Computed values

V_O at the 180° domain wall parallel to (010) in the polar orthorhombic Pca2₁ phase of Hf$_{0.5}$Zr$_{0.5}$O$_{2}$, wall: locally Pbca with tetragonal pattern reversed and polar layers in register, cation order: alternating planes along c, charge: +2, defect position: (0.25, 0.75, 0.25) in nonpolar parent cell, site: O (CN 3), wall area per defect: 53 Å², wall motion: O crosses cation plane; PBEsol on r²SCAN+rVV10 geometries (remark: not checked against measurements); activation energy for motion of an equal area of pristine domain wall 0.729 eV
Al in place of Hf paired with a vacancy of O at the 180° domain wall on (010) in polar orthorhombic (Pca21) HfO2, with the tetragonal pattern reversed and the polar layers in register, which is locally Pbca, charge +1, defect at (0, 0, 0) and (0.25, -0.25, 0.25) of the non-polar parent's cell, 3-fold O site, one defect per 53 Å² of wall, wall moving with oxygen crossing the cation plane; LDA on r²SCAN+rVV10 geometries (remark: not checked against measurements); activation energy for motion of an equal area of pristine domain wall 0.840 eV
substitutional F_O defect at the (100) 180° domain wall of Pca2_1 HfO$_{2}$, with the tetragonal pattern reversed and the polar layers in register, charge +1, defect at (0.25, 0.75, 0.25) of the non-polar parent's cell, 3-fold O site, one defect per 51 Å² of wall, wall moving with oxygen crossing the cation plane; LDA on r²SCAN+rVV10 geometries (remark: not checked against measurements); activation energy for motion of an equal area of pristine domain wall 0.124 eV
Y in place of Hf at the 180° domain wall on (010) in polar orthorhombic (Pca21) HfO2, with the tetragonal pattern kept and the polar layers in register, at -1% biaxial strain across the polar axis, charge -1, defect at (0, 0, 0) of the non-polar parent's cell, one defect per 53 Å² of wall, wall moving with oxygen staying in its cation tetrahedron; LDA on r²SCAN+rVV10 geometries (remark: not checked against measurements); activation energy for motion of an equal area of pristine domain wall 0.128 eV
O_N at the 180° (10$\bar{1}$0) domain wall in wurtzite AlN, IDB* (zigzag) domain wall, total defect charge q = +1, one per 93 Å² of wall area, no bowing or kinks during wall motion; LDA on r²SCAN+rVV10 geometries (remark: not checked against measurements); activation energy for motion of an equal area of pristine domain wall 2.976 eV
Y in place of Hf paired with a vacancy of O at the 180° domain wall on (010) in polar orthorhombic (Pca21) Hf0.5Zr0.5O2, with the tetragonal pattern reversed and the polar layers in register, which is locally Pbca, cations ordered in planes that alternate along c, charge +1, defect at (0, 0, 0) and (0.25, -0.25, -0.25) of the non-polar parent's cell, 3-fold O site, one defect per 53 Å² of wall, wall moving with oxygen crossing the cation plane; HSE06 on r²SCAN+rVV10 geometries (remark: not checked against measurements); activation energy for motion of an equal area of pristine domain wall 0.849 eV
O-bound H⁺ at the 180° DW on (010) in o-ZrO$_{2}$ (Pca2_1), opposite tetragonal-mode signs in the two domains, no polar-layer offset (locally Pbca), q = +1, defect at nonpolar parent coordinates (0.25, 0.25, 0.25), 4-coordinate O site, 54 Å² of DW per defect, DW motion with O crossing the cation plane; r²SCAN+rVV10 (remark: not checked against measurements); activation energy for motion of an equal area of pristine domain wall 0.656 eV
polar orthorhombic Pca2₁ HfO$_{2}$ with La on an Hf site paired with a vacant O site at the 180° domain wall on (100), with the tetragonal pattern reversed and the polar layers in register, charge +1, defect at (0, 0, 0) and (0.25, -0.25, 0.25) of the non-polar parent's cell, 3-fold O site, one defect per 51 Å² of wall, wall moving with oxygen crossing the cation plane; r²SCAN on r²SCAN+rVV10 geometries (remark: not checked against measurements); activation energy for motion of an equal area of pristine domain wall 0.090 eV